DFT results

When O-deficient site (V_O) with added Cl close to the a-HfO2/a-In2O3 interface (in the amorphous In2O3, 1.3 Å away from interface 1) is calculated with HSE06 (remark: one site in one model; shallow levels aren't counted), the q for E_VBM ≤ EF ≤ E_CBM in a-In2O3 is 1 e.